First-principles data

## CdZn2Te3 (space group Cmc21), (100) surface, 19.7 Å film
r²SCAN+SOC results
remark: doubtful: it includes the strain energy of another functional's geometry
surface energy γ: 0.26 J m⁻²

## SrBa (space group #227), (311)-oriented surface, 11.5 Å thick layer
HSE06 hybrid DFT results
remark: doubtful: it includes the strain energy of another functional's geometry
surface energy γ: 0.35 J m⁻²

## Sc₄SbTe₃ (space group #139), (100)-oriented surface, 11.6 Å thick layer
SevenNet-l3i5 (machine-learned potential) results
surface energy γ: 0.24 J m⁻²

## Zn₄BeSe₃Te₂ (space group #44), (100)-oriented surface, 4.0 Å thick layer
PET-OMAD-S+D3(BJ) (machine-learned potential) results
surface energy γ: 0.55 J m⁻²

## NiPdCo₃ (space group #63), (001)-oriented surface, 6.0 Å thick layer
r2SCAN meta-GGA results
surface energy γ: 1.94 J m⁻²

## Cu₄Pt₅ (space group #139), (100)-oriented surface, 8.1 Å thick layer
DFT-LDA results
remark: doubtful: it includes the strain energy of another functional's geometry
surface energy γ: 2.37 J m⁻²

## AlZn₂SrSi (space group #107), (100)-oriented surface, 6.4 Å thick layer
PET-MAD-S 1.6 (machine-learned potential) results
surface energy γ: 0.99 J m⁻²

## Ge₅Si₃C₂ (space group #44), (100)-oriented surface, 3.6 Å thick layer
DFT-LDA results
surface energy γ: 1.12 J m⁻²

## NiCo₄ (space group #71), (001)-oriented surface, 6.1 Å thick layer
MEAM (force field) results
surface energy γ: 1.92 J m⁻²

## R-Nb2O5 (space group C2/m), (010) surface, 7.6 Å film
MACE-MPA-0 (machine-learned potential) results
surface energy γ: 0.63 J m⁻²

## Bi₂Zn₂Ba (space group #164), (101̄1)-oriented surface, 3.6 Å thick layer
r²SCAN+SOC results
remark: doubtful: it includes the strain energy of another functional's geometry
surface energy γ: 0.33 J m⁻²

## CuSe₂ (space group #194), (112̄0)-oriented surface, 9.5 Å thick layer
MACE-MPA-0 (machine-learned potential) results
surface energy γ: 0.26 J m⁻²

## Sn₂AlTi₅ (space group #140), (100)-oriented surface, 10.5 Å thick layer
r2SCAN meta-GGA results
surface energy γ: 1.82 J m⁻²

## Sn₂In₂Ag₃ (space group #12), (110)-oriented surface, 9.0 Å thick layer
HSE06 hybrid DFT results
remark: doubtful: it includes the strain energy of another functional's geometry
surface energy γ: 0.40 J m⁻²

## NiCaPN (space group #129), (100)-oriented surface, 7.2 Å thick layer
r²SCAN+rVV10 results
surface energy γ: 1.62 J m⁻²

## W₈V (space group #139), (110)-oriented surface, 19.9 Å thick layer
HSE06 hybrid DFT results
remark: doubtful: it includes the strain energy of another functional's geometry
surface energy γ: 3.74 J m⁻²